Computed values

compound	space group	system	method	remark	result
rock salt TaC	#225	-3.6% equibiaxial strain in (111)	GGA-PBEsol	-	density of states N(E) averaged over approximately E_F ± 0.2 eV 0.293 states/eV per atom; mean Fermi speed 9.925 10⁵ m/s; elastic strain energy 63.20 meV atom⁻¹; ⟨σ_∥⟩ (tension positive) -26.88 GPa
Al2Pu	#191	-	r²SCAN	not the ground state; doubtful: it relaxed to a cell whose proportions differ from the given one's by over 8%	density of states N(E) averaged over approximately E_F ± 0.2 eV 0.778 states/eV per atom; mean Fermi speed 3.064 10⁵ m/s; spin polarisation of the electronic states near the Fermi level 22.34 %; maximum atom-resolved spin moment 5.278 Bohr magnetons